First-principles data

Within r2SCAN meta-GGA, YNiSn4 (Cmmm) is found to have an average Bader volume of Y of 17.3 Å³, an average Bader volume of Ni of 14.4 Å³ and an average Bader volume of Sn of 27.0 Å³.
Within r2SCAN meta-GGA, VMo2Si (P42/mmc) is found to have an average Bader volume of V of 10.7 Å³, an average Bader volume of Mo of 15.0 Å³ and an average Bader volume of Si of 15.3 Å³.
ScZrCoRh (F-43m) was studied in r2SCAN meta-GGA, where its average Bader volume of Sc equals 10.3 Å³, its average Bader volume of Zr equals 14.1 Å³, its average Bader volume of Co equals 18.3 Å³ and its average Bader volume of Rh equals 24.3 Å³.
La3OsO7 (Cmcm) was studied in r2SCAN meta-GGA, where its average Bader volume of La equals 18.2 Å³, its average Bader volume of Os equals 10.9 Å³ and its average Bader volume of O equals 13.6 Å³.
Within r2SCAN meta-GGA, Ca5Ag4Al (P4/mmm) is found to have an average Bader volume of Ca of 15.1 Å³, an average Bader volume of Ag of 34.8 Å³ and an average Bader volume of Al of 36.8 Å³.
Na2TlSbS4 (P-421c) was studied in r²SCAN+rVV10, where its average Bader volume of Na equals 9.6 Å³, its average Bader volume of Tl equals 29.0 Å³, its average Bader volume of Sb equals 18.0 Å³ and its average Bader volume of S equals 32.3 Å³.
Within r2SCAN meta-GGA, Ca3Ga2Si2 (Immm) is found to have an average Bader volume of Ca of 15.2 Å³, an average Bader volume of Ga of 24.5 Å³ and an average Bader volume of Si of 35.0 Å³.
Within r2SCAN meta-GGA, Ba3Zn2Ga (C2/c) is found to have an average Bader volume of Ba of 34.9 Å³, an average Bader volume of Zn of 32.7 Å³ and an average Bader volume of Ga of 36.7 Å³.
Mg2Pt3Ge2 (R3m) was studied in r2SCAN meta-GGA, where its average Bader volume of Mg equals 5.4 Å³, its average Bader volume of Pt equals 23.7 Å³ and its average Bader volume of Ge equals 17.2 Å³.
Ac3NpP2N8 (P-3m1) was studied in r2SCAN meta-GGA, where its average Bader volume of Ac equals 21.8 Å³, its average Bader volume of Np equals 14.8 Å³, its average Bader volume of P equals 3.7 Å³ and its average Bader volume of N equals 14.8 Å³.
Within r²SCAN+rVV10, C18H14Br4N2O6 (P-1) is found to have an average Bader volume of C of 9.6 Å³, an average Bader volume of H of 3.8 Å³, an average Bader volume of O of 17.5 Å³, an average Bader volume of N of 13.6 Å³ and an average Bader volume of Br of 32.4 Å³.
Within r2SCAN meta-GGA, Y2Mg3Cu9 (C222) is found to have an average Bader volume of Y of 15.4 Å³, an average Bader volume of Mg of 5.9 Å³ and an average Bader volume of Cu of 18.9 Å³.
Hf5Co2In4 (Pbam) was studied in r2SCAN meta-GGA, where its average Bader volume of Hf equals 16.4 Å³, its average Bader volume of Co equals 18.0 Å³ and its average Bader volume of In equals 23.3 Å³.
Ca2Au5Zn12 (R-3m) was studied in r2SCAN meta-GGA, where its average Bader volume of Ca equals 14.2 Å³, its average Bader volume of Au equals 20.9 Å³ and its average Bader volume of Zn equals 16.0 Å³.
Within r2SCAN meta-GGA, MgZrNiZn (F-43m) is found to have an average Bader volume of Mg of 5.6 Å³, an average Bader volume of Zr of 15.6 Å³, an average Bader volume of Ni of 22.2 Å³ and an average Bader volume of Zn of 20.8 Å³.
Within r²SCAN+rVV10, PbBi2Se4 (R-3m) is found to have an average Bader volume of Pb of 25.2 Å³, an average Bader volume of Bi of 24.5 Å³ and an average Bader volume of Se of 32.2 Å³.